Simulation summary

Within DFT (PBE), In3Al2PAs4 in Cm is found to have an average distance between In and its 4 nearest neighbours of 2.641 angstrom. ScInAl2O6 in Cm was studied in DFT (PBEsol), where its average distance between In and its 4 nearest neighbours equals 2.129 angstrom and its average distance between Sc and its 4 nearest neighbours equals 1.938 angstrom. Al2InGa3As6 in Cm was studied in DFT (r2SCAN), where its average distance between In and its 4 nearest neighbours equals 2.591 angstrom and its average distance between Al and its 4 nearest neighbours equals 2.456 angstrom. Al3In3S7 in Pm was studied in DFT (PBEsol), where its average distance between In and its 4 nearest neighbours equals 2.714 angstrom and its average distance between Al and its 4 nearest neighbours equals 2.397 angstrom.